niobium (Nb), thin film exposing the (001) face, ~14 Å thick, outermost Nb replaced by Mo
functional: HSE12
density of electronic states g(E) within roughly 0.2 eV on either side of the Fermi level: 0.529 states/eV per atom

titanium indium nitride (Ti₆In₂N) (P3̄m1), (101̄0) surface plane, 10.2 Å thin film
functional: HSE12s
density of electronic states g(E) within roughly 0.2 eV on either side of the Fermi level: 0.853 states/eV per atom

(001)-oriented intermetallic In₈GaBi₂ surface (Immm), 8.1 Å thin film
functional: r2SCAN+SOC
density of electronic states g(E) within roughly 0.2 eV on either side of the Fermi level: 0.496 states/eV per atom

(112̄0)-oriented intermetallic Co₄ZnGa₃ surface (R3̄m), 6.0 Å thin film
functional: HISS
remark: doubtful: the cells may be in different spin or electronic states, so their differences needn't come from the stated change
density of electronic states g(E) within roughly 0.2 eV on either side of the Fermi level: 0.219 states/eV per atom